Computed values

monoclinic Bi2AuAg2K2Fr (space group C2/m) / TPSS (remark: doubtful: it includes the strain energy of another functional's geometry) / FrK2Au3Bi2–FrK2Ag3Bi2 mixing energy (R-3m endmembers as reference): -5.822 meV atom⁻¹